Computed values

r²SCAN predicts that monoclinic Au8AgSi2 (space group C2/m, #12) (remark: doubtful: it includes the strain energy of another functional's geometry) has a formation energy per atom of 0.08 eV per atom.

HSEsol gives LiCdInSe3 (space group Cm) (+3% biaxial strain in the (010) plane, other dimensions held) a me* of 0.17 mₑ.